Calculated properties

reduced-density amorphous InGaZnO₄ (ρ = 5.53 g cm⁻³), O atom (bonded to 2 Ga and 1 Zn; 3.32 Å from the defect) at interstitial H (charge +1; as a hydroxyl; nearest metals Ga at 2.5 Å, In at 2.7 Å, In at 2.7 Å, In at 2.8 Å and Zn at 3.1 Å) by HSE06 on r2SCAN geometries (remark: such values missed their lab check; a learned potential made the glass) → ¹⁷O quadrupolar coupling constant C_Q -5.39 MHz